orthorhombic BiTaO4, neutral O vacancy, Wyckoff position 8e at (0.08, 0.1, 0.91), O-rich limit by r²SCAN => E_f (unrelaxed) 5.12 eV, change in net magnetisation 0.0 μ_B